Computed values

An F atom (bonded to B; one of 3 alike) of intact adsorbed BF3 on Si(100)-(2×1), with one OH and one H on each dimer, and every OH on the same side of the row (coverage 0.85 per nm²) was studied in HSE06 ΔSCF on r2SCAN+rVV10 geometries (remark: its lab check passed, but had no case like this), where its core-level F 1s binding energy (from the vacuum level of the adsorbate-free surface, calibrated to one measured line) equals 690.43 eV.

An F atom (bonded to C, and to Al of the surface) of intact adsorbed CHF3 on amorphous Al2O3 with 7.2 F per nm² (coverage 0.90 per nm²) was studied in r2SCAN ΔSCF on r2SCAN+rVV10 geometries (remark: its lab check passed, but had no case like this; one small patch, and a learned potential made the glass; the surface is metastable, as it has a lower form), where its core-level F 1s binding energy (from the vacuum level of the adsorbate-free surface, calibrated to one measured line) equals 694.93 eV.

A surface F atom (bonded to 2 Hf, and to Hf of the adsorbate; 0.1 Å above the adsorbate-free surface's top heavy atom) beside intact adsorbed HfCl4 on monoclinic HfO2 with a fluorinated (001) face carrying bridging fluorine at an areal density of 7.6 nm⁻² (at a coverage of 0.95/nm²) was studied in PBEsol ΔSCF on r2SCAN+rVV10 geometries (remark: its lab check passed, but had no case like this; one of several forms of this termination; the surface is metastable, as it has a lower form), where its core-level F 1s binding energy (from the vacuum level of the adsorbate-free surface, calibrated to one measured line) equals 691.12 eV.

An F atom (bonded to Si of the surface; one of 2 alike) of reacted ClF3 (split into CH3Cl (with CH3 from the slab, with no bond to the surface), CH3F (with CH3 from the slab, with no bond to the surface) and 2 × F (on Si)) on (101) face of alpha-cristobalite SiO2 with 2.4 O-bound trimethylsilyl groups and 2.4 OH groups per square nanometre (at a coverage of 0.61/nm²) was studied in HSE06 ΔSCF on r2SCAN+rVV10 geometries (remark: its lab check passed, but had no case like this; one of several forms of this termination; other products may be lower), where its core-level F 1s binding energy (from the vacuum level of the adsorbate-free surface, calibrated to one measured line) equals 690.89 eV.

An F atom (bonded to Si, and to In of the surface) of intact adsorbed SiF4 on bare amorphous InGaZnO4 (coverage 0.86 per nm²) was studied in PBEsol ΔSCF on r2SCAN+rVV10 geometries (remark: its lab check passed, but had no case like this; one small patch, and a learned potential made the glass), where its core-level F 1s binding energy (from the vacuum level of the adsorbate-free surface, calibrated to one measured line) equals 691.28 eV.

Within r2SCAN ΔSCF on r2SCAN+rVV10 geometries, an F atom (bonded to Al and Ru of the surface) of reacted MoF6 (split into F5Mo (on Al and Ru) and F (on Al and Ru)) on bare (110) face of RuAl (at a coverage of 1.00/nm²) (remark: its lab check passed, but had no case like this; other products may be lower) is found to have a core-level F 1s binding energy (from the Fermi level, calibrated to one measured line) of 684.23 eV.